When a Li-for-Mg substitution in cubic magnesium oxide in Fm-3m is calculated with r²SCAN with HSE06 band edges (remark: further charges may be stable), the acceptor level (0/-) above E_v is 1.22 eV and the acceptor level (0/-) below E_c is 5.33 eV. Measurements on MgO (Fm-3m) find a defect level above the valence band of 0.6 eV (for Li, acceptor on Mg site, hole release energy) and a defect level above the valence band of 0.69 eV (single crystal, for Li, acceptor, Li on Mg site, thermal activation energy, thermally stimulated depolarisation).
When F on Se's site in AgCuCdGeSe4 in I-4 is calculated with hybrid DFT (HSE06), the donor level (+/0) above E_v is 0.81 eV and the donor level (+/0) below E_c is 0.00 eV.
When the (110) face of tetragonal Mg8Pd in I4/mmm (terminated by 2 Mg over Mg) is calculated with DFT (r2SCAN), the mean in-plane tensile surface stress is 1.3 N/m.
When a Co-for-Mg substitution in cubic MgCd3Te4 in P-43m is calculated with r²SCAN+rVV10 with HSE06 band edges, the acceptor level (0/-) above E_v is 1.66 eV and the acceptor level (0/-) below E_c is 0.34 eV.
When a missing Si atom in cubic silicon nitride (16d site (0.5, 0.5, 0.5)) is calculated with r²SCAN with HSE06 band edges, the unpaired-electron count n_unp at a net charge of -2 is 2, the unpaired-electron count n_unp at a net charge of -3 is 1 and the unpaired-electron count n_unp at a net charge of -4 is 0.00.
When a La-for-Sr substitution in orthorhombic strontium hafnate in Pnma (Δμ at the growth limit of lowest defect ΔH_f) is calculated with r²SCAN with HSE06 band edges (remark: further charges may be stable), the ΔH_f (E_F = E_VBM + E_g/2) is -1.77 eV.
We ran hybrid DFT (HSE06) on a N-for-O substitution in monoclinic calcium pyrovanadate in C2/m (2c lattice site at (0, 0, 0.5) in reduced coordinates) and found that its triple donor level (3+/2+) above E_v is 0.96 eV and its triple donor level (3+/2+) below E_c is 3.82 eV.
When interstitial H (H_i) diffusion in zinc-blende boron nitride (-1 charge state) is calculated with CCSD(T) embedded in RPA+ (remark: this method missed its lab check), the 3D migration barrier is 1.42 eV.
When a randomly substituted solid solution of HfSe2.25S0.75 in P2_1/m is calculated with r²SCAN+rVV10, the enthalpy of formation is -1.22 eV per atom.
When the (01-12) face of rhombohedral Sr4BiO6 in R-3c (terminated by a half-occupied layer of Bi over O) is calculated with DFT (r2SCAN), the specific surface energy is 0.63 J/m².
When a missing O atom in trigonal magnesium orthosilicate in P-3m1 (lattice site 6i, frac. coords [0.19, 0.81, 0.22]) is calculated with r²SCAN with HSE06 band edges (remark: further charges may be stable), the emission bandwidth at 300 K for hole capture by a center of charge 0 is 0.82 eV.
When a defect pair of a substitutional Pt dopant and a substitutional Te dopant in diamond cubic silicon in Fd-3m is calculated with hybrid DFT (HSE06) (remark: another spin is within 0.1 eV), the magnetic moment (q = 0) is 0 Bohr magnetons.